Within DFT-r2SCAN, tetragonal Pu3Zn22 in I41/amd is found to have an average atomic basin volume of plutonium from Bader analysis of 22.1 Å3 and an average atomic basin volume of zinc from Bader analysis of 15.2 Å3.
Sr2Gd2Ge2O in I4/mmm was studied in DFT-r2SCAN, where its average atomic basin volume of strontium from Bader analysis equals 22.1 Å3, its average atomic basin volume of gadolinium from Bader analysis equals 18.1 Å3, its average atomic basin volume of germanium from Bader analysis equals 44.1 Å3 and its average atomic basin volume of oxygen from Bader analysis equals 13.8 Å3.
tetragonal La2Ir4Ge3P in P-4m2 was studied in DFT-r2SCAN, where its average atomic basin volume of lanthanum from Bader analysis equals 19.9 Å3, its average atomic basin volume of iridium from Bader analysis equals 21.3 Å3, its average atomic basin volume of germanium from Bader analysis equals 14.5 Å3 and its average atomic basin volume of phosphorus from Bader analysis equals 15.1 Å3.
Within DFT-r2SCAN, triclinic Hf2ON2 in P1 is found to have an average atomic basin volume of hafnium from Bader analysis of 10.7 Å3, an average atomic basin volume of oxygen from Bader analysis of 13.0 Å3 and an average atomic basin volume of nitrogen from Bader analysis of 14.5 Å3.
Within DFT-r2SCAN, Mg3Sn4 in R-3m is found to have an average atomic basin volume of magnesium from Bader analysis of 7.3 Å3 and an average atomic basin volume of tin from Bader analysis of 38.8 Å3.
Within DFT-r2SCAN, monoclinic Ca2Ir2Zn3In in Cm is found to have an average atomic basin volume of calcium from Bader analysis of 14.0 Å3, an average atomic basin volume of iridium from Bader analysis of 26.9 Å3, an average atomic basin volume of zinc from Bader analysis of 17.8 Å3 and an average atomic basin volume of indium from Bader analysis of 23.4 Å3.
orthorhombic Sr2MnSb2 in Pnma was studied in r²SCAN+rVV10, where its average atomic basin volume of strontium from Bader analysis equals 21.3 Å3, its average atomic basin volume of manganese from Bader analysis equals 17.1 Å3 and its average atomic basin volume of antimony from Bader analysis equals 49.8 Å3.
MgMnSn4 in I4/mcm was studied in DFT-r2SCAN, where its average atomic basin volume of magnesium from Bader analysis equals 6.8 Å3, its average atomic basin volume of manganese from Bader analysis equals 15.9 Å3 and its average atomic basin volume of tin from Bader analysis equals 29.0 Å3.
Within DFT-r2SCAN, cubic Mg6CrS8 in Fm-3m is found to have an average atomic basin volume of magnesium from Bader analysis of 5.6 Å3, an average atomic basin volume of chromium from Bader analysis of 9.6 Å3 and an average atomic basin volume of sulfur from Bader analysis of 28.9 Å3.
orthorhombic Cu5Si2 in Cmcm was studied in DFT-r2SCAN, where its average atomic basin volume of copper from Bader analysis equals 11.7 Å3 and its average atomic basin volume of silicon from Bader analysis equals 14.4 Å3.
Within DFT-r2SCAN, monoclinic Cs2MgGeO4 in Pc is found to have an average atomic basin volume of cesium from Bader analysis of 31.6 Å3, an average atomic basin volume of magnesium from Bader analysis of 5.0 Å3, an average atomic basin volume of germanium from Bader analysis of 7.7 Å3 and an average atomic basin volume of oxygen from Bader analysis of 17.8 Å3.
Within DFT-r2SCAN, cubic Au2S (gold(I) sulfide) in Pn-3m is found to have an average atomic basin volume of gold from Bader analysis of 27.5 Å3 and an average atomic basin volume of sulfur from Bader analysis of 18.5 Å3.
Within DFT-r2SCAN, Pt2TaAl in P4/mmm is found to have an average atomic basin volume of platinum from Bader analysis of 21.2 Å3, an average atomic basin volume of tantalum from Bader analysis of 13.8 Å3 and an average atomic basin volume of aluminum from Bader analysis of 4.7 Å3.
Within r²SCAN+rVV10, orthorhombic Y3AuTe2 in Fddd is found to have an average atomic basin volume of yttrium from Bader analysis of 16.6 Å3, an average atomic basin volume of gold from Bader analysis of 38.1 Å3 and an average atomic basin volume of tellurium from Bader analysis of 40.5 Å3.
cubic Sc3MgN in Pm-3m was studied in DFT-r2SCAN, where its average atomic basin volume of scandium from Bader analysis equals 16.6 Å3, its average atomic basin volume of magnesium from Bader analysis equals 26.0 Å3 and its average atomic basin volume of nitrogen from Bader analysis equals 15.9 Å3.
Within DFT-r2SCAN, cubic ZrCoRhSn in F-43m is found to have an average atomic basin volume of zirconium from Bader analysis of 13.2 Å3, an average atomic basin volume of cobalt from Bader analysis of 14.2 Å3, an average atomic basin volume of rhodium from Bader analysis of 19.8 Å3 and an average atomic basin volume of tin from Bader analysis of 18.6 Å3.
Within DFT-r2SCAN, tetragonal LuTi2Ga4 in I4/mmm is found to have an average atomic basin volume of lutetium from Bader analysis of 15.5 Å3, an average atomic basin volume of titanium from Bader analysis of 12.1 Å3 and an average atomic basin volume of gallium from Bader analysis of 20.3 Å3.
trigonal CaCdSnCl6 in P-31c was studied in r²SCAN+rVV10, where its average atomic basin volume of calcium from Bader analysis equals 13.1 Å3, its average atomic basin volume of cadmium from Bader analysis equals 15.8 Å3, its average atomic basin volume of tin from Bader analysis equals 22.5 Å3 and its average atomic basin volume of chlorine from Bader analysis equals 32.1 Å3.
Within r²SCAN+rVV10, orthorhombic ScTeBr in Pmmn is found to have an average atomic basin volume of scandium from Bader analysis of 11.3 Å3, an average atomic basin volume of tellurium from Bader analysis of 41.3 Å3 and an average atomic basin volume of bromine from Bader analysis of 38.1 Å3.
trigonal SrSnWO6 in P-31c was studied in DFT-r2SCAN, where its average atomic basin volume of strontium from Bader analysis equals 17.9 Å3, its average atomic basin volume of tin from Bader analysis equals 10.0 Å3, its average atomic basin volume of tungsten from Bader analysis equals 8.7 Å3 and its average atomic basin volume of oxygen from Bader analysis equals 15.6 Å3.
Within DFT-r2SCAN, orthorhombic Sc2ZrIr3 in Cmmm is found to have an average atomic basin volume of scandium from Bader analysis of 9.6 Å3, an average atomic basin volume of zirconium from Bader analysis of 12.2 Å3 and an average atomic basin volume of iridium from Bader analysis of 23.6 Å3.
Within DFT-r2SCAN, NbPt8Zn2 in C2/m is found to have an average atomic basin volume of niobium from Bader analysis of 11.4 Å3, an average atomic basin volume of platinum from Bader analysis of 16.8 Å3 and an average atomic basin volume of zinc from Bader analysis of 10.3 Å3.
monoclinic Ca8Cu2Zn in Cm was studied in DFT-r2SCAN, where its average atomic basin volume of calcium from Bader analysis equals 22.4 Å3, its average atomic basin volume of copper from Bader analysis equals 57.5 Å3 and its average atomic basin volume of zinc from Bader analysis equals 61.1 Å3.
Within DFT-r2SCAN, rhombohedral LiTbSe2 in R-3m is found to have an average atomic basin volume of lithium from Bader analysis of 4.1 Å3, an average atomic basin volume of terbium from Bader analysis of 16.6 Å3 and an average atomic basin volume of selenium from Bader analysis of 36.3 Å3.